{"compound": "ordered Mg0.4Zn0.6O", "space_group": "R3m", "system": "uniaxially strained by -2% along [0001]", "method": "SevenNet-0 (machine-learned potential)", "elastic strain energy [meV atom⁻¹]": 2.567, "uniaxial stress (+ tensile, − compressive) [GPa]": -3.288}
{"compound": "cubic zinc telluride", "system": "uniaxially strained by -1.5% along [110]", "method": "r2SCAN meta-GGA", "elastic strain energy [meV atom⁻¹]": 1.427, "uniaxial stress (+ tensile, − compressive) [GPa]": -1.074}
{"compound": "α-LiAlO2", "space_group": "R-3m", "system": "+2.4% biaxial strain in the (0001) plane", "method": "rigid-ion Morse (force field)", "elastic strain energy [meV atom⁻¹]": 14.04, "mean in-plane normal stress in the tension-positive convention [GPa]": 11.34}
{"compound": "rock-salt ScN", "space_group": "Fm-3m", "system": "+2.4% uniaxial strain along [110]", "method": "SCAN", "elastic strain energy [meV atom⁻¹]": 6.312, "uniaxial stress (+ tensile, − compressive) [GPa]": 8.778}
{"compound": "ordered Cs0.5K0.5GeBr3", "space_group": "Pm", "system": "uniaxially strained by -3% along [100]", "method": "DFT (PBEsol)", "elastic strain energy [meV atom⁻¹]": 1.312, "uniaxial stress (+ tensile, − compressive) [GPa]": -0.395}
{"compound": "ordered K0.5Na0.5BiHf2O6", "space_group": "Pmm2", "system": "(100)-plane biaxial strain: +1%, cell clamped out of plane", "method": "SevenNet-l3i5 (machine-learned potential)", "elastic strain energy [meV atom⁻¹]": 2.705, "mean in-plane normal stress in the tension-positive convention [GPa]": 2.953}
{"compound": "LaAgOS", "space_group": "P3m1", "system": "+0.8% biaxial strain in the (0001) plane", "method": "DFT (PBE)", "elastic strain energy [meV atom⁻¹]": 1.814, "mean in-plane normal stress in the tension-positive convention [GPa]": 1.713}
{"compound": "InGa2As3", "space_group": "Imm2", "system": "+4.5% uniaxial strain along [001], other dimensions held", "method": "GFN1-xTB (tight binding)", "elastic strain energy [meV atom⁻¹]": 12.55, "uniaxial stress (+ tensile, − compressive) [GPa]": 3.575}